Calculated properties

transition-state theory on HSE06-D3(BJ)//r2SCAN+rVV10 with a ωB97M-V cluster correction predicts that the reaction H(g) + Br* → HBr(g) (abstraction by a radical) at a surface Si atom on bromine-terminated Si(001)-2×1 surface (slab model with a 2.36 nm² lateral cell) (remark: r2SCAN+rVV10 missed its lab check on barriers) has a log10 of the rate of crossing the barrier in s⁻¹ (from the gas at 1 Torr, per free site, 400 °C) of 3.2, a log10 of the rate of crossing the barrier in s⁻¹ (from the gas at 1 Torr, per free site, 600 °C) of 3.8, a log10 of the rate of crossing the barrier in s⁻¹ (from the gas at 1 Torr, per free site, 800 °C) of 4.2 and a log10 of the rate of crossing the barrier in s⁻¹ (from the gas at 1 Torr, per free site, 1000 °C) of 4.5. transition-state theory on HSE06-D3(BJ)//r2SCAN+rVV10 gives the reaction O-MoOCl3* + H2S → O-MoOCl2(SH)* + HCl (co-reactant's ligand exchange; following O-H* + MoOCl4 → O-MoOCl3* + HCl; the grafted Mo is bonded to one O of the surface) on hydroxylated α-cristobalite SiO2(101) with 4.9 single silanols per nm² (slab model with a 1.63 nm² lateral cell) (remark: r2SCAN+rVV10 missed its lab check on barriers; the products lie above the transition state) a log10 of the rate of crossing the barrier in s⁻¹ (from the gas at 1 Torr, per free site, 100 °C) of 0.5, a log10 of the rate of crossing the barrier in s⁻¹ (from the gas at 1 Torr, per free site, 200 °C) of 0.8, a log10 of the rate of crossing the barrier in s⁻¹ (from the gas at 1 Torr, per free site, 300 °C) of 0.9, a log10 of the rate of crossing the barrier in s⁻¹ (from the gas at 1 Torr, per free site, 400 °C) of 1.1, a log10 of the rate constant of crossing the barrier in s⁻¹ (from the adsorbed state, 100 °C) of 5.5 and a log10 of the rate constant of crossing the barrier in s⁻¹ (from the adsorbed state, 200 °C) of 6.9.